First-principles data

Q: What does r²SCAN give for MgGeN2 (Cm)?
A: The rms displacement along one axis at 0 K (Mg) is 0.049 Å, the rms displacement along one axis at 0 K (Ge) is 0.033 Å and the rms displacement along one axis at 0 K (N) is 0.050 Å.

Task: estimate the r²SCAN result for ZnAu2F8 (P4/mcc).
Answer: quadrupole coupling size (Au) 315 MHz and highest NQR line (Au) 158 MHz

Task: estimate the HSE06 + SOC result for FeTa2S6 (Cm).
Answer: undoped conductivity over relaxation time (900 K) 0.00024 ×10¹⁸ per Ω m s

Task: estimate the r²SCAN result for La5InGe2 (I4/mcm).
Answer: quadrupole coupling size (Ge) 23.0 MHz and highest NQR line (Ge) 3.57 MHz

Q: What does r2SCAN with HSE06 band edges give for Al on Ti's site in anatase TiO2 (I41/amd) (in the growth that favours it most)?
A: The formation energy with Fermi level at valence band top (charge +3) is -0.47 eV and the formation energy with Fermi level at valence band top (charge +2) is -0.20 eV.

Q: What does r2SCAN+rVV10 with HSE06 band edges give for the Bi12GeO20(100)/BeO(11-20) heterojunction?
A: The valence offset (film less substrate) is 1.04 eV and the conduction offset (film less substrate) is -5.33 eV.

Task: estimate the r²SCAN result for Au-197 Mossbauer data on Nb2AuGa3 (P6_3/mmc).
Answer: quadrupole splitting (Au) 0.68 mm/s, field gradient Vzz (Au) 6.37 ×10²¹ V/m² and field gradient's asymmetry (Au) 0.00

Q: What does r2SCAN + SOC give for holes in MgOs3B4 (Cmcm) (remark: The undoped crystal's own electrons and holes change the coefficient by 10 μV/K or more up to 10²¹ per cm³ at 300 K, up to 10²¹ at 600 K and up to 10²¹ at 900 K, and the second set's often at heavier doping and lower temperature too. Those values, of which some even have their sign reversed, hang on the overlap, and on giving electrons and holes the same relaxation time. r2SCAN can close a real gap. HSE06 gives these bands no gap)?
A: The Seebeck coefficient at 900 K (doping 1e+18 per cm³) is 1 μV/K, the Seebeck coefficient at 900 K (doping 1e+19 per cm³) is 1 μV/K and the Seebeck coefficient at 900 K (doping 1e+21 per cm³) is -3 μV/K.